First-principles data

* bare (111)-oriented platinum surface, O atom (in MoO2; bonded to Mo; one of 2 alike) of the adsorbed product of the step MoO2Cl* → MoO2* + Cl* (earlier: MoO2Cl2 dissociates at its bond to Cl), coverage 0.94 per nm²: r2SCAN ΔSCF on r2SCAN+rVV10 geometries (remark: not checked against measurements; the program warned about the relaxation's electronic state; the product may have lower forms) O 1s CLS vs. Mo-bonded O in gas-phase MoO2Cl2 (WF of the adsorbate-free surface added) -3.55 eV, initial-state contribution to the O 1s core-level shift relative to O bonded to Mo in gas-phase MoO2Cl2, with the work function of the adsorbate-free surface added -0.79 eV, final-state relaxation contribution to the O 1s chemical shift from oxygen bonded to molybdenum in the free MoO2Cl2 molecule, vacuum-referenced by adding the adsorbate-free surface's work function -2.76 eV
* a-InGaZnO4 model prepared by cooling at 3 K/ps, O atom (neighbours Ga at 1.94 Å (which has 5 O), Zn at 2.00 Å (4 O), Zn at 2.00 Å (4 O), Ga at 2.05 Å (4 O); 2.39 Å from the defect) at interstitial H (charge -1; as H on metal; nearest metals Ga at 1.7 Å, Zn at 1.9 Å, Ga at 2.4 Å, Ga at 2.6 Å and Ga at 3.2 Å): HSE06 ΔSCF on r2SCAN geometries (remark: not checked against measurements; a learned potential made the glass; usually not the lowest form at this charge; without the cell's charged background, about 0.2 eV higher per unit of positive charge) XPS chemical shift ΔEb of the O 1s level relative to its mean in the defect-free film -0.29 eV
* α-quartz SiO2, Va_O-C_Si pair, charge +2, atom: O with 1 C at 1.29 Å and 1 Si at 1.73 Å, 1.3 Å from the defect: PBEsol ΔSCF on r2SCAN geometries (remark: such values missed their lab check; an unsure alignment) ΔEB(O 1s) relative to the perfect crystal 3.52 eV
* amorphous phase of In-Ga-Zn-O with 4:1:1 cation stoichiometry, O atom (neighbours Ga at 1.92 Å (which has 4 O), Ga at 1.96 Å (5 O), Zn at 1.99 Å (4 O), In at 2.27 Å (6 O)), defect-free, quenched sample 4: HSE06 ΔSCF on r2SCAN geometries (remark: not checked against measurements; a learned potential made the glass) XPS chemical shift ΔEb of the O 1s level relative to its mean in the defect-free film 0.66 eV
* orthorhombic Hf0.5Zr0.5O2(100) on amorphous SiO2, O atom (bonded to 1 Si at 1.65 Å, 1 Hf at 2.22 Å and 1 Zr at 2.30 Å; 3.8 Å from the defect's centre; at the interface) at an O vacancy (charge +2; 0.4 Å into the orthorhombic Hf0.5Zr0.5O2 from the interface) in a stack: PBEsol ΔSCF on HSE06 geometries (remark: atoms' shifts narrowly missed their lab check; one small model of the interface; the alloy is an ordered stand-in; atoms move off their sites) O 1s binding energy shift with respect to the same atom without the defect 0.98 eV, contribution of initial-state effects to the oxygen 1s XPS shift compared with the same atom without the defect 1.09 eV, final-state relaxation contribution to the O 1s BE shift vs. the same atom with no defect -0.11 eV
* amorphous phase of In-Ga-Zn-O with 2:3:1 cation stoichiometry, O atom (neighbours Ga at 1.90 Å (which has 4 O), Ga at 1.93 Å (5 O), Ga at 1.94 Å (5 O), Ga at 2.31 Å (4 O); 2.61 Å from the defect) at interstitial H (charge -1; as H on metal; nearest metals Ga at 1.6 Å, Zn at 1.7 Å, Ga at 2.5 Å, Ga at 3.0 Å and In at 3.0 Å): HSE06 ΔSCF on r2SCAN geometries (remark: not checked against measurements; a learned potential made the glass; usually not the lowest form at this charge; includes a lasting rearrangement of the glass; without the cell's charged background, about 0.2 eV higher per unit of positive charge) XPS chemical shift ΔEb of the O 1s level relative to its mean in the defect-free film 0.18 eV
* amorphous phase of In-Ga-Zn-O with 1:1:4 cation stoichiometry, O atom (neighbours Zn at 1.95 Å (which has 3 O), Zn at 1.95 Å (4 O), In at 2.17 Å (5 O), In at 2.29 Å (5 O); 3.07 Å from the defect) at an O vacancy holding one H (charge +1; as H on metal; the missing O was bonded to 4 Zn; nearest metals Zn at 1.9 Å, Zn at 2.1 Å, Zn at 2.4 Å, Zn at 2.8 Å and Zn at 2.9 Å): HSE06 ΔSCF on r2SCAN geometries (remark: not checked against measurements; a learned potential made the glass; without the cell's charged background, about 0.2 eV higher per unit of positive charge) XPS chemical shift ΔEb of the O 1s level relative to its mean in the defect-free film 0.78 eV
* amorphous phase of In-Ga-Zn-O with 3:1:2 cation stoichiometry, O atom (neighbours Ga at 1.88 Å (which has 4 O), In at 2.20 Å (5 O), In at 2.25 Å (6 O), In at 2.33 Å (5 O); 2.71 Å from the defect) at an O vacancy holding one H (charge +1; as H on metal; the missing O was bonded to 3 In; nearest metals In at 2.0 Å, In at 2.0 Å, In at 2.2 Å, Ga at 3.5 Å and Zn at 3.7 Å): r2SCAN ΔSCF (remark: not checked against measurements; a learned potential made the glass; without the cell's charged background, about 0.2 eV higher per unit of positive charge) XPS chemical shift ΔEb of the O 1s level relative to its mean in the defect-free film 0.71 eV